Crystal; Space group; Case; Functional; Result; lab value
Ti2Mn4Au3; P4/nmm, tetragonal; transition: Néel; PBE force theorem, mean field; Néel temperature in the mean-field approximation (force theorem) 1652 K; -
cobaltic fluoride (CoF3); C2/c, monoclinic; -; r2SCANh; "largest local moment 3.12 μ_B; saturation magnetization 0.00 T; E(lowest non-FM order) − E(FM) -132 meV per magnetic atom"; CoF3 (rhombohedral VF3 type, R-3c): ordered moment 4.4 μB (for Co, neutron diffraction)